DFT (r2SCAN) gives Ag3CuLa2 (space group Fmmm) a V_zz(Cu) of 5.51 ×10²¹ V/m², a quadrupole asymmetry parameter for copper of 0.01, an absolute value of the nuclear quadrupole coupling constant of copper of 29.3 MHz and a highest NQR transition frequency for Cu of 14.6 MHz.